Calculated properties

Crystal, Space group, Theory, Result
F6 Mg1 Mo1 Rb1, #74, r2SCAN+U, hole mass (along b) 1.5 m_e; hole mass (along c) 37 m_e; hole mass (along a) 43 m_e
C11H11CdNO5, #2, r2SCAN+rVV10, elastic constant (C45) 0.6 GPa; elastic constant (C46) -5.2 GPa; elastic constant (C56) 2.8 GPa